{"formula": "W(NtBu)2(NMe2)2 adsorbed on bare TiN(100)", "case": "coverage 0.56 per nm², intact", "xc": "rev-vdW-DF2", "shortest N(adsorbate)-Ti(surface) bond length [Å]": 2.18}